Computed values

When a (100)-oriented surface of SnCu3 [No. 139] (9.6 Å thick film) is calculated with HSE06, the work function Φ is 4.52 eV.

When a (10-10) film of Sc3As2S (about 10 Å thick ({211} on the underlying cubic axes), with In for the outermost Sc) is calculated with r2SCAN, the work function Φ is 4.87 eV.

When a (100)-oriented surface of GaZn8Ag2 [No. 12] (20.1 Å thick film) is calculated with LDA, the work function Φ is 4.52 eV.

We ran HSE06 on a (110)-oriented surface of LaMg8 [No. 139] (13.6 Å thick film) and found that its work function Φ is 3.38 eV.

We ran HSE06 on a (11-20)-oriented surface of Ga4PdIr2Ba [No. 166] (6.4 Å thick film) and found that its work function Φ is 3.82 eV.

When a (0001) film of Y3Co2 (about 12 Å thick, with La for the outermost Y) is calculated with vdW-DF-cx+U+SOC, the work function Φ is 2.35 eV.

When a (100)-oriented surface of VNb2ZrN4 [No. 44] (4.5 Å thick film) is calculated with r2SCAN, the work function Φ is 3.82 eV.

We ran LDA on the (10-10) surface of Y3AsS2 [P-3m1] (6.8 Å film) and found that its work function Φ is 3.65 eV.

We ran optB86b-vdW+SOC on the (100) surface of Pu2Rh2In [P4/mbm] (3.7 Å film) and found that its work function Φ is 3.38 eV.

We ran HSE06 on a (110)-cut slab of CuTiZr2 (thickness ≈ 11 Å, Ag substituted for the outermost Cu) and found that its work function Φ is 3.98 eV.

We ran r2SCAN on a (100)-oriented surface of Au2CaSr2 [No. 127] (12.1 Å thick film) and found that its work function Φ is 2.64 eV.

When a (010)-cut slab of Pd2Nb (around 10 Å in thickness) is calculated with HSE06, the work function Φ is 4.26 eV.